Compound, Case, Theory, Remark, Initial-state ΔBE(O 1s) vs. the O mean in the defect-free film [eV], Initial-state O 1s core-level binding energy shift relative to the same atom in the defect-free structure [eV]
low-density a-InGaZnO4 (ρ = 5.53 g/cm³), "O atom (bonded to 2 In and 1 Ga; 3.28 Å from the defect) at an O vacancy holding one H (charge -1; as H on metal; the missing O was bonded to 1 In and 2 Ga; nearest metals Ga at 1.6 Å, In at 2.3 Å, Ga at 2.6 Å, Zn at 3.5 Å and Ga at 3.5 Å)", r²SCAN, "not checked against measurements; a learned potential made the glass; metals trap two of the electrons, and in HSE06 such forms are almost never as stable as charge +1; includes a lasting rearrangement of the glass; without the cell's charged background, about 0.2 eV higher per unit of positive charge; with the core hole its sign may differ", -0.04, -0.09